Computed values

tetragonal BaCdF4 (P4/mmm, tetragonal) | PET-OMAD-S (machine-learned potential) (remark: doubtful: the cell and its end members may not have kept one structure) | CdF2–BaF2 mixing energy (Fm-3m endmembers as reference): 64.61 meV atom⁻¹